DFT results

formula, symmetry, case, theory, remark, substitution energy [eV]
Ti5Ga4, P63/mcm, "In incorporated on the Ga sublattice (In_Ga) (9-fold site), sublattice concentration 1/16", PBEsol, -, 0.65
Zn2GaAl3O8, R-3m, "Cu incorporated on the Zn sublattice (Cu_Zn), sublattice concentration 1/4", PBE+D3, doubtful: it includes the strain energy of another functional's geometry, 2.80
IrO2, P42/mnm, "Fe substituting for Ir, 1 in 8", PBEsol, doubtful, -1.36
Cu2ScGaO4, P-3m1, "Zn incorporated on the Ga sublattice (Zn_Ga), sublattice concentration 1/4", PBE, -, 1.53
TiCuAl4, I4/mmm, "Zn incorporated on the Cu sublattice (Zn_Cu), sublattice concentration 1/4", MACE-MPA-0 (machine-learned potential), -, 0.10
MgFeB4, P6/mmm, "Li incorporated on the Mg sublattice (Li_Mg), sublattice concentration 1/4", PBE, -, -0.14
NbWMo2S8, Pmm2, "Bi incorporated on the S sublattice (Bi_S) (next to 1 Mo and 2 Nb), sublattice concentration 1/16", vdW-DF-C09, doubtful: it includes the strain energy of another functional's geometry, 2.58
Zn6S5Se, Cm, "P incorporated on the S sublattice (P_S) (site 1 of 5), sublattice concentration 1/10", LDA, doubtful: it includes the strain energy of another functional's geometry, 2.47
WMo3S3Se5, P3m1, "Cl incorporated on the S sublattice (Cl_S) (site 3 of 3), sublattice concentration 1/9", PET-OMat-S+D3(BJ) (machine-learned potential), -, 0.56
Ti2NbAl3, P-3m1, "In incorporated on the Al sublattice (In_Al) (11-fold site), sublattice concentration 1/18", PBEsol, -, 0.52
CdSnPSb, R3m, "Si incorporated on the P sublattice (Si_P), sublattice concentration 1/7", PBE+D3(BJ), doubtful: it includes the strain energy of another functional's geometry, 1.32
WMo3S8, Pmm2, "P incorporated on the S sublattice (P_S) (site 3 of 4), sublattice concentration 1/16", PBE+D3(BJ), -, 1.79
GeCS4, I-4, "Sb incorporated on the Ge sublattice (Sb_Ge), sublattice concentration 1/5", LDA, -, 1.72
HgZnS2, P63mc, "Se substituting for S (next to 1 Hg and 3 Zn), 1 in 16", r2SCAN, -, 0.11
InGaAl2N4, I-4, "Zn incorporated on the Al sublattice (Zn_Al) (site 2 of 2), sublattice concentration 1/8", PBE, -, 4.26
Li2TaNbO6, R-3, "Hf incorporated on the Ta sublattice (Hf_Ta), sublattice concentration 1/4", optB88-vdW, doubtful: it includes the strain energy of another functional's geometry, 1.10
Cd2AsBr, P3m1, "Sb substituting for Cd (4-fold site), 1 in 18", PBE, doubtful: it includes the strain energy of another functional's geometry, 1.15
MgZn2O3, Cmc21, "Ni incorporated on the Zn sublattice (Ni_Zn) (site 2 of 2), sublattice concentration 1/8", PBE, -, 2.26
CaSnF6, R-3, "In incorporated on the Sn sublattice (In_Sn), sublattice concentration 1/4", revPBE, doubtful: it includes the strain energy of another functional's geometry, 2.99
Hf2CH, R-3m, "F substituting for C, 1 in 7", PET-MAD-S 1.6 (machine-learned potential), -, -0.10
InGa3Se3S, P3m1, "Hg incorporated on the In sublattice (Hg_In), sublattice concentration 1/4", PET-OMAD-S+D3(BJ) (machine-learned potential), -, 0.92
SnGe3Si2N8, Pm, "Ga substituting for Si (site 1 of 2), 1 in 4", PET-OMat-S (machine-learned potential), -, 2.40
tetragonal ZnF2, -, "Au incorporated on the Zn sublattice (Au_Zn), sublattice concentration 1/8", r2SCAN+rVV10, doubtful: it includes the strain energy of another functional's geometry, 5.65
NiZnAl4, I422, "Ag incorporated on the Zn sublattice (Ag_Zn), sublattice concentration 1/4", optB88-vdW, doubtful: it includes the strain energy of another functional's geometry, 0.46
GaSe, P-6m2, "Ge incorporated on the Ga sublattice (Ge_Ga) (site 1 of 2), sublattice concentration 1/16", PBEsol+D3(BJ), doubtful: it includes the strain energy of another functional's geometry, 1.53
bcc Li, -, "substitutional La impurity (La_Li), sublattice concentration 1/54", MACE-MPA-0 (machine-learned potential), -, 0.73
CoAlO3, R-3, "Ga incorporated on the Al sublattice (Ga_Al), sublattice concentration 1/8", optB88-vdW, doubtful: it includes the strain energy of another functional's geometry, 3.37
Hf2S3Se, P3m1, "As incorporated on the S sublattice (As_S) (site 3 of 3), sublattice concentration 1/12", r2SCAN, doubtful: it includes the strain energy of another functional's geometry, 2.84
α-GaF3, -, "Cd incorporated on the Ga sublattice (Cd_Ga), sublattice concentration 1/8", PBE, -, 4.72
K2Ag8Te3Se3, Pmm2, "Ba incorporated on the K sublattice (Ba_K) (19-fold site), sublattice concentration 1/4", PET-OMAD-S (machine-learned potential), -, -2.11
MgCuAs, P4/nmm, "Pt incorporated on the Cu sublattice (Pt_Cu), sublattice concentration 1/8", vdW-DF-cx, doubtful: it includes the strain energy of another functional's geometry, -0.41
Y2CdS4, I41/amd, "Bi substituting for Cd, 1 in 4", PBEsol, -, 1.68